β-Si3N4 (0001) with surface densities of 6.0 nm⁻² for NH2 and 6.0 nm⁻² for NH, Co atom (in C2CoNO3; bonded to N and 2 C, and to N of the surface) of the adsorbed product of the step Co(CO)3(NO) → Co(CO)2(NO)* + CO, areal coverage of 0.67 per square nanometer by r²SCAN+rVV10 (remark: the product may have lower forms) => bond length Co-N 1.63 Å, shortest bond length Co-C 1.75 Å, longest bond length Co-C 1.76 Å, bond length Co-N (to the surface) 2.06 Å, height above the adsorbate-free surface's top heavy atom 1.9 Å